At the HSE06 level, the (001) facet of CsAuCl4 (cesium tetrachloroaurate(III)) (space group C2/c, no. 15) (terminated by half a layer of Cs over Cl, from the bulk band edges) shows an ionisation energy of 7.0 eV.